GeCSi10 (Cm) was studied in LDA, where its mixing energy relative to GeSi₅ and CSi₅ in the C2/m structure equals -3.005 meV atom⁻¹.